amorphous Ta2O5 with 4.7 OH per nm², C atom (in C12H29N3Ta; bonded to N and 3 C) of the adsorbed product of the step O-H* + Ta(NtBu)(NEt2)3 → O-Ta(NtBu)(NEt2)2* + HNEt2, coverage 0.79 per nm² by r2SCAN+rVV10 (remark: one small patch, and a learned potential made the glass; the surface is metastable, as it has a lower form; the product may have lower forms) → C–N bond length 1.44 angstrom, shortest C-C bond distance 1.53 angstrom, longest C-C bond distance 1.54 angstrom, height along the surface normal, measured from the adsorbate-free slab's topmost heavy atom 0.3 angstrom
hexagonal BN, nearest-neighbor v_B–C_B pair, Cs-symmetric defect with net charge -1, using measured cell parameters by HSE → smallest bond length r(C–N) at the defect centre 1.269 angstrom